First-principles data

[r²SCAN+rVV10] NiPtTe4 (No. 10): nearest-neighbour bond length d(Ni–Te) = 2.59 Å, nearest-neighbour bond length d(Pt–Te) = 2.68 Å
[r²SCAN] ScMnRuAl (F-43m): nearest-neighbour bond length d(Mn–Al) = 2.71 Å, nearest-neighbour bond length d(Sc–Mn) = 2.71 Å, nearest-neighbour bond length d(Sc–Ru) = 2.71 Å
[r²SCAN] ScPd4Sb (No. 12): nearest-neighbour bond length d(Pd–Sb) = 2.78 Å, nearest-neighbour bond length d(Sc–Pd) = 2.78 Å
[r²SCAN] GdRuB2 (Pnma): NN B–B separation = 1.75 Å, nearest-neighbour bond length d(Ru–B) = 2.24 Å, nearest-neighbour bond length d(Gd–B) = 2.66 Å
[r²SCAN] La12Fe6In (No. 204): NN Fe–Fe separation = 2.23 Å, nearest-neighbour bond length d(La–Fe) = 2.90 Å, nearest-neighbour bond length d(La–In) = 3.69 Å
[r²SCAN] MnPd5In4 (P4/mmm): nearest-neighbour bond length d(Mn–Pd) = 2.73 Å, nearest-neighbour bond length d(Pd–In) = 2.80 Å
[r²SCAN] Sc2ZrAl (I-4m2): nearest-neighbour bond length d(Sc–Al) = 3.06 Å, nearest-neighbour bond length d(Sc–Zr) = 3.06 Å
[r²SCAN] YCrC2 (P63/mmc): NN C–C separation = 1.49 Å, nearest-neighbour bond length d(Cr–C) = 2.10 Å, nearest-neighbour bond length d(Y–C) = 2.57 Å